Formula, Symmetry, Method, Result
rhombohedral ThOs₂Al intermetallic, R3̄m, DFT-PBEsol, density 14.83 g/cm³; states at Fermi level 1.50 per eV per atom
hexagonal CaIn₂P₂ (calcium indium phosphide), P6₃/mmc, DFT-r2SCAN, density 4.44 g/cm³; energy above competing phases -69 meV/atom; cohesive energy 3.51 eV/atom